Simulation summary

a mean-field microkinetic model on rev-vdW-DF2 (worse than guessing on published processes) predicts that thermal ALD of Rh on Rh(111) from [RhCl(CO)2]2, then AlH3(N(CH3)3) (doses: 10 Pa for 2 s then 100 Pa for 10 s, with 5 s purges) (remark: this model missed its lab check; the model has no sink for the precursor's carbon, so any that stays limits growth; some by-products' volatility is assumed; saturation is unsure, as dense layers rebuild the surface; by-products leave only because the model's crowding weakens their binding; the cycles deposit an excess of the co-reactant's metal, off the film's composition, with solid RhAl favoured; the co-reactant alone keeps depositing its own metal; not yet steady; the outcome rests on a by-product's vapour pressure, which is very unsure) has a net Rh deposition per ALD cycle at 200 °C of 12 atoms/nm².